niobium(III) nitride (NbN) (Fm$\bar{3}$m, #225), under uniaxial compression along [111], all other stress components relaxed / PBEsol (remark: in r2SCAN the structure is unstable, or nearly so, even before it's strained) / true stress in compression at 0.8% strain: 1.57 GPa / true stress in compression at 2% strain: 4.23 GPa / true stress in compression at 4% strain: 10.0 GPa / true stress in compression at 6% strain: 16.6 GPa / true stress in compression at 8% strain: 22.2 GPa / true stress in compression at 10% strain: 27.5 GPa
titanium monoaluminide (TiAl) (P4/mmm, #123), L1_0 phase compressed along [100] with lateral and shear stresses relaxed / PBEsol / true stress in compression at 12% strain: 9.69 GPa / true stress in compression at 14% strain: 10.1 GPa / true stress in compression at 16% strain: 9.94 GPa / true stress in compression at 18% strain: 8.16 GPa